Calculated properties

Task: estimate the PBEsol on r2SCAN geometries result for B-for-Ni substitution in amorphous Ni50Ta50 (average over sites) (remark: the same calculation in r2SCAN missed its lab check; a learned potential made the glass; only 2 sites gave a value; sites were chosen for an easy hop of the host's atom).
Answer: activation energy of the vacancy hop relative to that of Ni itself (difference in barriers minus vacancy binding) -0.47 eV